When As3 Ca2 La4 N2 (I4/mmm, No. 139) is calculated with r2SCAN+rVV10, the interband ε2 (3 eV) is 8.8 and the interband ε2 (5 eV) is 8.5.

We ran DFT-r2SCAN on Cs1 Ni1 S3 Ta1 (P2_1/m, No. 11) and found that its interband ε2 (0.5 eV) is 14, its interband ε2 (0.75 eV) is 4.3, its interband ε2 (1 eV) is 3.7, its interband ε2 (1.25 eV) is 3.2, its interband ε2 (1.5 eV) is 3.0 and its interband ε2 (2 eV) is 4.7.

We ran DFT-r2SCAN on Ir1 Mg1 Pt1 Sc1 (P4mm, No. 99) and found that its interband ε2 (3 eV) is 8.2 and its interband ε2 (5 eV) is 10.

When Am2 Cr1 Ga6 (Fm-3m, No. 225) is calculated with DFT-r2SCAN, the interband ε2 (0.5 eV) is 76, the interband ε2 (0.75 eV) is 30, the interband ε2 (1 eV) is 26, the interband ε2 (1.25 eV) is 28, the interband ε2 (1.5 eV) is 28 and the interband ε2 (2 eV) is 23.

We ran DFT-r2SCAN on Y2Pt4In3Sn (P-4m2) and found that its interband ε2 (0.5 eV) is 71, its interband ε2 (0.75 eV) is 45, its interband ε2 (1 eV) is 36, its interband ε2 (1.25 eV) is 30, its interband ε2 (1.5 eV) is 26 and its interband ε2 (2 eV) is 14.

When Ca3 Pt1 (Pnma, No. 62) is calculated with DFT-r2SCAN, the interband ε2 (0.5 eV) is 71, the interband ε2 (0.75 eV) is 37, the interband ε2 (1 eV) is 27, the interband ε2 (1.25 eV) is 17, the interband ε2 (1.5 eV) is 15 and the interband ε2 (2 eV) is 9.2.

We ran DFT-r2SCAN on As1 Si1 Zr1 (P4/nmm, No. 129) and found that its interband ε2 (0.5 eV) is 28, its interband ε2 (0.75 eV) is 17, its interband ε2 (1 eV) is 15, its interband ε2 (1.25 eV) is 12, its interband ε2 (1.5 eV) is 11 and its interband ε2 (2 eV) is 12.

When Ni1 Rh1 Sn4 Sr2 (Amm2, No. 38) is calculated with DFT-r2SCAN, the interband ε2 (0.5 eV) is 46, the interband ε2 (0.75 eV) is 23, the interband ε2 (1 eV) is 25, the interband ε2 (1.25 eV) is 17, the interband ε2 (1.5 eV) is 13 and the interband ε2 (2 eV) is 11.

We ran DFT-r2SCAN on Ir1 Pt3 Zn4 (P4/mmm, No. 123) and found that its interband ε2 (0.5 eV) is 51, its interband ε2 (0.75 eV) is 37, its interband ε2 (1 eV) is 25, its interband ε2 (1.25 eV) is 18, its interband ε2 (1.5 eV) is 16 and its interband ε2 (2 eV) is 14.

We ran DFT-r2SCAN on Pd4 Si1 Sn3 Sr2 (P-4m2, No. 115) and found that its interband ε2 (3 eV) is 4.2 and its interband ε2 (5 eV) is 7.1.

We ran DFT-r2SCAN on Au5 Cu1 Pd1 (Cmmm, No. 65) and found that its interband ε2 (3 eV) is 8.1 and its interband ε2 (5 eV) is 5.0.

We ran DFT-r2SCAN on Sr3CaRh (C2/m) and found that its interband ε2 (3 eV) is 4.9 and its interband ε2 (5 eV) is 1.7.

We ran DFT-r2SCAN on Cu1 Pd1 Pt1 Ta1 (I-4m2, No. 119) and found that its interband ε2 (3 eV) is 23 and its interband ε2 (5 eV) is 12.

When As2 Ca1 Ir1 Ru1 (I-4m2, No. 119) is calculated with DFT-r2SCAN, the interband ε2 (0.5 eV) is 20, the interband ε2 (0.75 eV) is 24, the interband ε2 (1 eV) is 16, the interband ε2 (1.25 eV) is 13, the interband ε2 (1.5 eV) is 15 and the interband ε2 (2 eV) is 16.

When As3 La8 P1 Te4 (R-3m, No. 166) is calculated with r2SCAN+rVV10, the interband ε2 (0.5 eV) is 7.5, the interband ε2 (0.75 eV) is 12, the interband ε2 (1 eV) is 4.7, the interband ε2 (1.25 eV) is 2.0, the interband ε2 (1.5 eV) is 1.1 and the interband ε2 (2 eV) is 1.6.

We ran DFT-r2SCAN on Pd3PtSe4 (P42/m) and found that its interband ε2 (3 eV) is 9.9 and its interband ε2 (5 eV) is 7.5.

We ran DFT-r2SCAN on Cr1 Ti1 (P6_3/mmc, No. 194) and found that its interband ε2 (3 eV) is 21 and its interband ε2 (5 eV) is 8.5.

When Co1 Ni1 P1 (F-43m, No. 216) is calculated with DFT-r2SCAN, the interband ε2 (3 eV) is 12 and the interband ε2 (5 eV) is 7.2.

When Ag1 Au2 Ca1 (Cmcm, No. 63) is calculated with DFT-r2SCAN, the interband ε2 (0.5 eV) is 42, the interband ε2 (0.75 eV) is 39, the interband ε2 (1 eV) is 46, the interband ε2 (1.25 eV) is 35, the interband ε2 (1.5 eV) is 21 and the interband ε2 (2 eV) is 10.

We ran r2SCAN+rVV10 on CaLa2Bi3 (Immm) and found that its interband ε2 (0.5 eV) is 25, its interband ε2 (0.75 eV) is 19, its interband ε2 (1 eV) is 12, its interband ε2 (1.25 eV) is 9.9, its interband ε2 (1.5 eV) is 8.3 and its interband ε2 (2 eV) is 7.3.

We ran DFT-r2SCAN on antifluorite Rh2As and found that its interband ε2 (3 eV) is 10 and its interband ε2 (5 eV) is 11.

We ran DFT-r2SCAN on Pd1 S6 Ti3 (P-31c, No. 163) and found that its interband ε2 (3 eV) is 10 and its interband ε2 (5 eV) is 8.0.

When Cu2Au4AlSb (R-3m) is calculated with DFT-r2SCAN, the interband ε2 (0.5 eV) is 89, the interband ε2 (0.75 eV) is 74, the interband ε2 (1 eV) is 51, the interband ε2 (1.25 eV) is 32, the interband ε2 (1.5 eV) is 26 and the interband ε2 (2 eV) is 14.

When Ag3Au4Ga (Immm) is calculated with DFT-r2SCAN, the interband ε2 (0.5 eV) is 73, the interband ε2 (0.75 eV) is 50, the interband ε2 (1 eV) is 32, the interband ε2 (1.25 eV) is 21, the interband ε2 (1.5 eV) is 13 and the interband ε2 (2 eV) is 6.5.